Calculated properties

1. Al4 Nb1 Ni2 Ti1 (Pmm2): r2SCAN density of states within about 0.4 eV of the Fermi level 0.684 states/eV per atom
2. B2 AlRu: revPBE density of states within about 0.4 eV of the Fermi level 0.754 states/eV per atom
3. C1 N1 Ti1 V1 (R3m): PBEsol density of states within about 0.4 eV of the Fermi level 0.422 states/eV per atom
4. Ge3Sn (P3m1), neutral Sn vacancy (site 2 of 2), 32-atom cell: r2SCAN density of states within about 0.4 eV of the Fermi level 0.231 states/eV per atom
5. N6 Nb3 Ta2 Zr1 (Cm): r2SCAN density of states within about 0.4 eV of the Fermi level 0.268 states/eV per atom
6. RuCuAl12 (Amm2), Cd substituting for Al (next to 9 Al and 2 Ru), 1 in 48: r²SCAN+D3(BJ)-ATM density of states within about 0.4 eV of the Fermi level 0.373 states/eV per atom
7. Co1 Ni1 Si3 Ti1 (R3m), molybdenum incorporated on the titanium sublattice, biaxially strained by -1% in the ordered crystal's own (0001) plane, 1 out of 4: PBE density of states within about 0.4 eV of the Fermi level 0.269 states/eV per atom
8. Ga1 In1 P1 Sb1 (R3m), germanium incorporated on the gallium sublattice, 1 out of 7: r2SCAN density of states within about 0.4 eV of the Fermi level 0.158 states/eV per atom